DFT results

H$_{2}$(ads) → 2 H(ads) on Mo(110) with 10.7 preadsorbed O atoms per nm², periodic surface cell of 1.12 square nanometres
functional: rev-vdW-DF2
remark: the layer has a lower arrangement that the search missed
H-H distance in the transition state (breaking bond): 1.12 Å
magnitude of the transition state's imaginary frequency (rigid slab): 803 cm-1
net Bader charge on the adsorbate in the transition state: -0.29 e
zero-point correction to the forward barrier: -0.08 eV